Crystal, Space group, System, Theory, Remark, Formation energy [eV per atom]
tetragonal Al4CoRh5, P4/mmm, -, r2SCAN, -, -0.93
trigonal Ni3PdPt2, P3m1, -, PET-OMat-S (machine-learned potential), -, 0.02
orthorhombic Ga2HgV2Zn3, Fmmm, -, LDA, -, -0.13
hexagonal AlCoTi, P6_3/mmc, -, SevenNet-l3i5 (machine-learned potential), -, -0.53
tetragonal CoNi2Sb, P4/mmm, -, optB88-vdW, doubtful: it includes the strain energy of another functional's geometry, -0.02
Mn8CN, Fm-3m, -, MACE-MPA-0 (machine-learned potential), -, -0.14
orthorhombic Bi2Sb2SeTe5, Imm2, -, SevenNet-0 (machine-learned potential), -, -0.09
orthorhombic AlAs2B4PSb2, Imm2, -, r2SCAN, -, 0.08
monoclinic Ga3In5S3Se5, Cm, -, r2SCAN+D3(BJ), -, -0.68
hexagonal Ir3La2Ru, P6_3/mmc, -, PBEsol, -, -0.53
hexagonal Ni2PtZn3Zr3, P-62m, -, LDA, doubtful: it includes the strain energy of another functional's geometry, -0.56
Ti2MnF9, P-3m1, -, r2SCAN, -, -3.49
monoclinic Pt2Se8SnV, C2/m, "two-dimensional crystal, 1 layer", r2SCAN+rVV10, doubtful: it includes the strain energy of another functional's geometry, -0.39
orthorhombic In5La6Zn, Cmmm, -, PET-OMat-S (machine-learned potential), -, -0.48
Al4Zr3O12, R-3, -, MS1, doubtful: it includes the strain energy of another functional's geometry, -3.28
La2PbI2, P-3m1, -, r2SCAN+rVV10, -, -1.54
SrIr, Pnma, -, PBEsol, -, -0.17
rhombohedral Cl6InTiTl2, R-3, -, MACE-MPA-0 (machine-learned potential), -, -1.34
Sn2SSe3, R-3m, -, r2SCAN+D3(BJ), -, -0.47
monoclinic Al4Cu3InNi2, Cm, -, MACE-MPA-0 (machine-learned potential), -, -0.26
tetragonal AgPd2Ti2, P4/mbm, -, optB88-vdW, doubtful: it includes the strain energy of another functional's geometry, -0.39
tetragonal Ga4ScTi2, I4/mmm, -, r2SCAN+SOC, doubtful: it includes the strain energy of another functional's geometry, -0.58
Al2SiS, I-42d, -, SCAN+rVV10, doubtful: it includes the strain energy of another functional's geometry, -0.47
orthorhombic AgCu3Fr3Rb, Fmmm, -, BEEF-vdW, doubtful: it includes the strain energy of another functional's geometry, 0.25
monoclinic CCo8N3, C2/m, -, PET-OMat-S (machine-learned potential), -, 0.03
cubic AlFeMnW, F-43m, -, LDA, doubtful: it includes the strain energy of another functional's geometry, -0.33
ZrGe3O8, P2, -, r2SCAN, -, -2.22
monoclinic Mg4SSe2SnTe2, Pm, -, SCAN, doubtful: it includes the strain energy of another functional's geometry, -1.02
tetragonal GeO5Sc2, I4_1/amd, -, MACE-MPA-0 (machine-learned potential), -, -2.99
FrZnAs, P-6m2, -, PBEsol, -, -0.36
tetragonal C5NbTa4, I4/m, -, r2SCAN+SOC, doubtful: it includes the strain energy of another functional's geometry, -0.73
rhombohedral Bi8Pd3Pt, R-3, -, PBEsol, -, -0.22